PtAu intermetallic [P4/mmm, #123] / RPBE (remark: doubtful: it includes the strain energy of another functional's geometry) / enthalpy of mixing ΔH_mix with respect to pure Fm-3m platinum and Fm-3m gold: 105.6 meV per atom